{"formula": "W2TiMoTe8", "sg": "P1", "case": "neutral Te vacancy (site 3 of 4), 24-atom cell, from the pure elements", "xc": "r2SCAN+rVV10", "ΔEf [eV]": 3.29}
{"formula": "Zr3RhPd2Al3 (10-10)", "sg": "P-62m, hexagonal", "case": "12.4 Å film", "xc": "PBEsol", "specific surface energy [J m-2]": 2.10}
{"formula": "Mg2Zn3S4Se", "sg": "Imm2", "case": "(010) surface, 7.8 Å film", "xc": "MACE-MPA-0+D3(BJ) (machine-learned potential)", "specific surface energy [J m-2]": 0.66}
{"formula": "La2Pt8P", "sg": "Cm, monoclinic", "case": "neutral platinum-on-lanthanum antisite defect (Pt_La), 33-atom cell, from the pure elements", "xc": "PBEsol", "ΔEf [eV]": 5.66}
{"formula": "Mg2Cu3P", "sg": "P63/mmc", "xc": "r²SCAN", "unit-cell edge length a [Å]": 4.977, "c-axis length [Å]": 7.734}
{"formula": "Sr2FeAlO6", "sg": "P4/mmm, tetragonal", "case": "substitutional silicon on the aluminum site (Si_Al), 1 in 4", "xc": "HSE06", "maximum local spin moment [Bohr magnetons]": 3.232}
{"formula": "CaTlI3", "case": "substitutional lead on the thallium site (Pb_Tl) in a sheet, 1 in 6", "xc": "HSE06", "unit-cell edge length a [Å]": 4.595, "b [Å]": 12.74, "vertical height h between the lowest and highest atoms [Å]": 4.484, "mean distance between the dopant and its 5 nearest neighbours [Å]": 3.465, "per-atom area change ΔA/A0 [%]": -1.311}
{"formula": "TiAuZn2", "sg": "Fm-3m, cubic", "xc": "PBEsol", "formation energy from the elements [eV/atom]": -0.25}
{"formula": "Hg3ZnTe4", "sg": "R3m, rhombohedral", "case": "substitutional indium on the zinc site (In_Zn), 1 in 4", "xc": "HSE06", "calculated ε(lowest unoccupied) − ε(highest occupied) [eV]": 0.000}
{"formula": "K2PdTe2", "sg": "Immm, orthorhombic", "xc": "r²SCAN", "atomic volume [Å³ per atom]": 32.8}
{"formula": "KN2O2SF5", "sg": "P21/m", "case": "Cl substituting for O (2-fold site), 1 in 8", "xc": "OFR2", "calculated maximum bandgap in the neighbourhood of the Fermi energy [eV]": 1.488, "calculated ε(lowest unoccupied) − ε(highest occupied) [eV]": 0.979}
{"formula": "NbRuCu (110)", "sg": "I4mm, tetragonal", "case": "4.6 Å film", "xc": "PBEsol", "average DOS within approximately ±0.2 eV of the Fermi level [states/eV per atom]": 0.968}
{"formula": "Ca4TiN4", "sg": "P-1, triclinic", "case": "substitutional scandium on the titanium site (Sc_Ti), 1 in 4", "xc": "optB88-vdW", "remark": "doubtful: the moment doesn't fit the electron count, so bands are partly filled on this k-mesh", "total spin moment per cell [Bohr magnetons]": 0.768, "maximum local spin moment [Bohr magnetons]": 0.151}
{"formula": "Ti2Ge (10-10)", "sg": "P63/mmc, hexagonal", "case": "11.6 Å film", "xc": "PET-MAD-S 1.6 (machine-learned potential)", "specific surface energy [J m-2]": 2.14}
{"formula": "LaSc5Al4 (110)", "sg": "P4/mmm, tetragonal", "case": "9.5 Å film", "xc": "HSE06", "remark": "doubtful: it includes the strain energy of another functional's geometry", "specific surface energy [J m-2]": 1.24}
{"formula": "Cs2Na3Br5", "sg": "C2/m, monoclinic", "xc": "r²SCAN", "formation energy from the elements [eV/atom]": -1.97}
{"formula": "Sc4CSe3", "sg": "Cmmm", "xc": "r2SCAN+SOC", "average DOS within approximately ±0.4 eV of the Fermi level [states/eV per atom]": 0.349}
{"formula": "MgNi (10-10)", "sg": "P63/mmc, hexagonal", "case": "4.3 Å film", "xc": "r2SCAN+rVV10", "average DOS within approximately ±0.2 eV of the Fermi level [states/eV per atom]": 0.725}
{"formula": "Ta4WMo3", "sg": "Pmmm, orthorhombic", "case": "neutral molybdenum-site vacancy (V_Mo) (site 2 of 2), 32-atom cell, from the pure elements", "xc": "r²SCAN", "ΔEf [eV]": 3.54}
{"formula": "MgTa3B8", "sg": "P6/mmm, hexagonal", "case": "neutral hydrogen interstitial (H_i), 48-atom cell", "xc": "r²SCAN", "average DOS within approximately ±0.4 eV of the Fermi level [states/eV per atom]": 0.206}
{"formula": "Ag2Al3", "sg": "R-3m", "case": "(10-11) surface, 7.6 Å film", "xc": "r2SCAN+D4", "average DOS within approximately ±0.2 eV of the Fermi level [states/eV per atom]": 0.310}
{"formula": "SnGe", "sg": "P63/mmc, hexagonal", "xc": "PBEsol", "atomic volume [Å³ per atom]": 28.6}
{"formula": "Ti2Ag", "sg": "I4/mmm, tetragonal", "case": "substitutional iron on the silver site (Fe_Ag), 1 in 9", "xc": "PBEsol", "ΔE_sub [eV]": 0.55}
{"formula": "CsScS2", "sg": "R3m, rhombohedral", "xc": "HSE06", "atomic volume [Å³ per atom]": 25.9}
{"formula": "PbSnSSe", "sg": "P2/m", "case": "Ga substituting for Pb (next to 4 S and 2 Se), 1 in 8", "xc": "r²SCAN", "remark": "doubtful: the cells may differ in a second way, such as a distortion that only some of them made, so their differences needn't come from the stated change", "ΔE_sub [eV]": 0.72}
{"formula": "AgCu9", "sg": "P4/mmm", "xc": "r²SCAN", "unit-cell edge length a [Å]": 2.600, "c-axis length [Å]": 17.83, "density ρ [g/cm^3]": 9.360, "mean nearest-neighbor separation [Å]": 2.523, "closest atom–atom distance [Å]": 2.512}
{"formula": "Sc3NiAu2", "sg": "P4/mmm, tetragonal", "xc": "PBEsol", "average DOS within approximately ±0.4 eV of the Fermi level [states/eV per atom]": 0.797}
{"formula": "Zr6Ga2Al (10-10)", "sg": "P-62m, hexagonal", "case": "19.5 Å film", "xc": "HSEsol", "remark": "doubtful: it includes the strain energy of another functional's geometry", "specific surface energy [J m-2]": 2.09}
{"formula": "Sc2NiAg (110)", "sg": "P4/mmm, tetragonal", "case": "6.7 Å film", "xc": "BEEF-vdW", "work function φ [eV]": 3.55}
{"formula": "Li2Bi2SeS", "sg": "Pm, monoclinic", "xc": "PET-OMAD-S+D3(BJ) (machine-learned potential)", "alloy formation enthalpy from the P21/m parent compounds LiBiS and LiBiSe [meV per atom]": -3.144}
{"formula": "SnSb11", "sg": "P3m1, trigonal", "case": "substitutional germanium on the tin site (Ge_Sn), 1 in 4", "xc": "r²SCAN", "unit-cell edge length a [Å]": 4.299, "c-axis length [Å]": 23.37, "mean distance between the dopant and its 6 nearest neighbours [Å]": 3.067, "atomic volume change ΔΩ/Ω0 [%]": -0.465}
{"formula": "GaAl2PAs2 (100)", "sg": "Immm, orthorhombic", "case": "3.6 Å film", "xc": "HSE06", "calculated bandgap [eV]": 0.82}